First-principles data

crystal, case, theory, remark, result
a-SiO₂ with an OH site density of 4.1 sites/nm², "reaction Mo(CO)6 → Mo(CO)5* + CO at a full inhibitor layer of bis(dimethylamino)dimethylsilane (bound by SiMe2(NMe2)2 + H* → SiC4H12N* + C2H7N; 2.1 per nm²), less one molecule per cell,, A = 1.45 nm², P = 10 Pa", transition-state theory on optB88-vdW//r2SCAN+rVV10, not checked against measurements; one patch of a glass that a learned potential made; the reference layer relaxed to a lower form; the slab has a lower form; with estimated vibrations, "log10 of the net rate per site in s⁻¹ at 150 °C, ignoring competing reactions -7.5; log10 of the net rate per site in s⁻¹ at 250 °C, ignoring competing reactions -6.0; log10 of the net rate per site in s⁻¹ at 350 °C, ignoring competing reactions -5.0"
tetragonal HfO₂ in P42/nmc with Y at 12.5% and Si at 6.25% of the cation sites and O vacancies at 3.12% of the O sites for charge neutrality, "fully relaxed, single Hf₂₆Y₄Si₂O₆₂ SQS", PBEsol, not checked against measurements, shortest pseudocubic lattice parameter 5.082 Å; intermediate pseudocubic lattice constant 5.113 Å; longest cell edge in the pseudocubic setting 5.116 Å
"lithium- and hafnium-codoped wurtzite GaN, with 2.08% and 4.17% of cation sites occupied, respectively", "unstressed single-domain crystal, disorder represented by a single Ga₄₅Hf₂LiN₄₈ quasirandom cell", HSE06, not checked against measurements, elastic constant C11 345 GPa; elastic constant C12 131 GPa; elastic constant C13 101 GPa; elastic constant C33 362 GPa; elastic constant C44 94 GPa
one H sitting in an O vacancy of amorphous Ga-Zn oxide having Ga:Zn = 2:1, "EF = E_CBM, μ referenced to ½O₂ and ½H₂", HSE06 (relaxed in HSE06), "a learned potential made the glass; not checked against measurements; some of its traps are shallow in r2SCAN, and may ionise in a larger cell", "formation energy standard deviation among defect sites, charge -1 0.46 eV"
dissociative electron attachment to gas-phase HfFCl yielding Cl⁻ and HfF, -, r2SCAN-D4//ωB97X-D3(BJ), not checked against measurements, thermochemical threshold Eth(0 K) 1.63 eV
Σ11 (113)[11̄0] symmetric tilt grain boundary of CaF2-structured CoSi₂ with substitutional P on Si sites, solute concentration per unit boundary area: 1.07 nm⁻², r2SCAN + Landauer transport, this method missed its lab check on pure metals' clean boundaries; may not be converged, solute contribution to the specific grain boundary resistance 0.15 fΩ m²; specific resistance 2.14 fΩ m²; mean electron reflection probability 63.1 %; area-normalized Landauer conductance 0.2954 ×10¹⁵ S/m²
fivefold site on the (100) surface of ScF₃, "reaction Sc(NH3)* + 3 F* → Sc vacancy + ScF3(NH3)(g) at a top Sc atom (originally bonded to 5 F), in-plane supercell area: 1.62 nm2", r2SCAN+rVV10, not checked against measurements; the vacancy's form may be peculiar to r2SCAN+rVV10, E_des(etch product) 5.72 eV
bare W(110), "reaction HfCp(NMe2)3 → Hf(C5H5)(NMe2)2* + NMe2* (HfCp(NMe2)3 = (cyclopentadienyl)tris(dimethylamido)hafnium) at a full inhibitor layer of trimethylamine (bound by NMe3 → C3H8N* + ½ H2; 3.4 per nm²), less one molecule per cell,, 1.48 nm² cell", rev-vdW-DF2//r2SCAN+rVV10, "not checked against measurements; from a constrained structure, not a true saddle; the inhibitors move aside, over an unknown barrier", "ΔE‡ relative to the separated reactants 2.49 eV; Ea from the adsorbed state 3.42 eV; ΔETS = ETS(with inhibitor) − ETS(without inhibitor), best site on each surface 4.87 eV"